Computed values

carbon vacancy close to the interface between a SiO2 overlayer and 4H-SiC(1-100), 1.2 Å into the 4H-SiC from interface 2, at a site bonded to 4 Si by HSE (remark: one site in one model; a metastable level; this method missed its lab check; includes rebonding) -> E_opt(+1 → 0) above E_V of 4H-SiC 2.66 eV, reorganization energy in the final charge state, q = +1 → 0 1.37 eV, E_opt(0 → +1) above E_V of 4H-SiC 0.47 eV, reorganization energy in the final charge state, q = 0 → +1 0.82 eV, configuration coordinate displacement ΔQ for the +1/0 transition 7.5 amu^½ Å
silicon vacancy close to the interface between an Al2O3 overlayer and 4H-SiC(0001), 3.3 Å into the 4H-SiC from interface 1, the Si face, (0001), of 4H-SiC against Al2O3, at a site bonded to 4 C by HSE (remark: one site in one model; one charge is only metastable; this method missed its lab check) -> E_opt(-3 → -4) above E_V of 4H-SiC 3.69 eV, reorganization energy in the final charge state, q = -3 → -4 0.42 eV, E_opt(-4 → -3) above E_V of 4H-SiC 2.85 eV, reorganization energy in the final charge state, q = -4 → -3 0.42 eV, configuration coordinate displacement ΔQ for the -3/-4 transition 1.0 amu^½ Å